Calculated properties

polar orthorhombic (Pca21) ZrO2 with Zn on 6.25% of the cation sites and compensating vacancies on 3.12% of the O sites, cell relaxed to zero stress, single Zr30Zn2O62 SQS, all units switched together via the tetragonal structure
functional: r2SCAN+rVV10
mean travel of the anions relative to the cations: 0.488 Å
effective charge of an anion over its travel: -1.98 e

wurtzite AlN with 8.33% Mg and 8.33% Hf on the cation sublattice, σ = 0, Al40Mg4Hf4N48 SQS (one configuration), homogeneous P reversal, wurtzite → h-BN-like → inverted wurtzite
functional: r2SCAN+rVV10
mean travel of the anions relative to the cations: 1.130 Å
effective charge of an anion over its travel: -2.98 e

polar orthorhombic (Pca21) HfO2 with uncompensated vacancies on 1.56% of the O sites, (001) film at +2% biaxial strain, Hf32O63 cell, uniform polarization reversal with the polar and spacer layers swapping roles
functional: r2SCAN+rVV10
mean travel of the anions relative to the cations: 0.538 Å
effective charge of an anion over its travel: -1.89 e

polar orthorhombic (Pca21) ZrO2 with Mg on 3.12% of the cation sites and compensating vacancies on 1.56% of the O sites, (001) film at 0% biaxial strain, one quasi-random Zr31MgO63 cell, uniform polarization reversal through the tetragonal structure
functional: r2SCAN+rVV10
mean travel of the anions relative to the cations: 0.539 Å
effective charge of an anion over its travel: -1.97 e

wurtzite GaN with 8.33% Ca and 8.33% Ge on the cation sublattice, σ = 0, Ga40Ca4Ge4N48 SQS (one configuration), homogeneous P reversal, wurtzite → h-BN-like → inverted wurtzite
functional: r2SCAN+rVV10
mean travel of the anions relative to the cations: 1.285 Å
effective charge of an anion over its travel: -2.98 e

wurtzite GaN with 16.7% Be and 16.7% Sn on the cation sublattice, σ = 0, Ga32Be8Sn8N48 SQS (one configuration), homogeneous P reversal, wurtzite → h-BN-like → inverted wurtzite
functional: r2SCAN+rVV10
mean travel of the anions relative to the cations: 1.265 Å
effective charge of an anion over its travel: -2.97 e

polar orthorhombic (Pca21) HfO2 with Ba on 3.12% of the cation sites and compensating vacancies on 1.56% of the O sites, (111) film at 0% biaxial strain, one quasi-random Hf31BaO63 cell, uniform polarization reversal with oxygen crossing the cation planes, through Pbcm
functional: r2SCAN+rVV10
mean travel of the anions relative to the cations: 0.668 Å
effective charge of an anion over its travel: -2.05 e

polar orthorhombic (Pca21) HfO2 with Sr on 3.12% of the cation sites and compensating vacancies on 1.56% of the O sites, (001) layer under equibiaxial strain of 0%, one Hf31SrO63 special quasi-random cell, domain-wall-free switching through Pbcm with oxygen displaced across the cation layers
functional: r2SCAN+rVV10
mean travel of the anions relative to the cations: 0.684 Å
effective charge of an anion over its travel: -2.04 e

polar orthorhombic (Pca21) HfO2 with Mg on 3.12% of the cation sites and compensating vacancies on 1.56% of the O sites, stress-free, one quasi-random Hf31MgO63 cell, uniform polarization reversal with oxygen crossing the cation planes, through Pbcm
functional: r2SCAN+rVV10
mean travel of the anions relative to the cations: 0.695 Å
effective charge of an anion over its travel: -2.02 e

Te-alloyed polar Pca2₁ HfO2 with Te on 12.5% of cation sites, no applied stress, Hf28Te4O64 quasirandom supercell (one configuration), homogeneous reversal via polar-spacer layer interchange
functional: r2SCAN+rVV10
mean travel of the anions relative to the cations: 0.527 Å
effective charge of an anion over its travel: -1.75 e

Gd–Ce co-doped polar o-phase Hf0.5Zr0.5O2 (Pca2_1) with Gd on 12.5% and Ce on 6.25% of cation sites, compensated by vacancies on 3.12% of O sites, zero external stress, single Hf13Zr13Gd4Ce2O62 SQS cell, concerted ferroelectric switching by O migration across the cation layers via Pbcm
functional: r2SCAN+rVV10
remark: the polar phase is strongly distorted; a more distorted form of the stress-free polar phase is lower
mean travel of the anions relative to the cations: 0.852 Å
effective charge of an anion over its travel: -1.98 e

polar orthorhombic (Pca21) Hf0.5Zr0.5O2 with Ge on 6.25% of the cation sites, (111) film at -2% biaxial strain, one quasi-random Hf15Zr15Ge2O64 cell, uniform polarization reversal with the polar and spacer layers swapping roles
functional: r2SCAN+rVV10
mean travel of the anions relative to the cations: 0.503 Å
effective charge of an anion over its travel: -1.94 e

polar orthorhombic (Pca21) HfO2 with La on 6.25% of the cation sites and compensating vacancies on 1.56% of the O sites, with the dopants filling adjacent cation planes in turn, normal to the polar phase's c axis, stress-free, Hf30La2O63 cell, uniform polarization reversal through the tetragonal structure
functional: r2SCAN+rVV10
remark: the tetragonal structure is distorted
mean travel of the anions relative to the cations: 0.558 Å
effective charge of an anion over its travel: -1.94 e

polar orthorhombic (Pca21) HfO2 with Sc on 12.5% of the cation sites and compensating vacancies on 3.12% of the O sites, no applied stress, Hf28Sc4O62 quasirandom supercell (one configuration), homogeneous reversal via polar-spacer layer interchange
functional: r2SCAN+rVV10
mean travel of the anions relative to the cations: 0.492 Å
effective charge of an anion over its travel: -1.94 e

polar orthorhombic (Pca21) Hf0.5Zr0.5O2 with Al on 6.25% of the cation sites and compensating vacancies on 1.56% of the O sites, (001) film at +2% biaxial strain, one quasi-random Hf15Zr15Al2O63 cell, uniform polarization reversal with oxygen crossing the cation planes, through Pbcm
functional: r2SCAN+rVV10
mean travel of the anions relative to the cations: 0.800 Å
effective charge of an anion over its travel: -2.06 e

polar orthorhombic (Pca21) HfO2 with Lu on 3.12% of the cation sites and Ta on 3.12% of the cation sites, zero external stress, single Hf30LuTaO64 SQS cell, concerted ferroelectric switching by O migration across the cation layers via Pbcm
functional: r2SCAN+rVV10
mean travel of the anions relative to the cations: 0.690 Å
effective charge of an anion over its travel: -2.04 e